{"formula": "KPaOS2", "sg": "P4/mmm", "xc": "r2SCAN shifted to the HSE06 gap", "calculated onset above band gap [eV]": 0.11, "onset of direct absorption at 10 per μm [eV]": 2.59, "direct absorption at 589 nm [per μm]": 0.00, "efficiency of an ideal solar cell 0.5 μm thick by direct absorption [%]": 12.7}
{"formula": "LiPaVO5", "sg": "C2/c", "xc": "r2SCAN shifted to the HSE06 gap", "calculated onset above band gap [eV]": 0.00, "onset of direct absorption at 10 per μm [eV]": 2.53, "direct absorption at 589 nm [per μm]": 0.00, "efficiency of an ideal solar cell 0.5 μm thick by direct absorption [%]": 17.6}
{"formula": "VO₂", "sg": "P1, No. 1", "xc": "r2SCAN+U shifted to the HSE06 gap", "calculated onset above band gap [eV]": 0.12, "onset of direct absorption at 10 per μm [eV]": 2.24, "direct absorption at 589 nm [per μm]": 3.2, "efficiency of an ideal solar cell 0.5 μm thick by direct absorption [%]": 22.0}
{"formula": "Tl₄TeBr₂", "sg": "I4̄2d, No. 122", "xc": "r2SCAN shifted to the HSE06 gap + SOC", "calculated onset above band gap [eV]": 0.30, "onset of direct absorption at 10 per μm [eV]": 2.07, "direct absorption at 589 nm [per μm]": 11, "efficiency of an ideal solar cell 0.5 μm thick by direct absorption [%]": 24.6}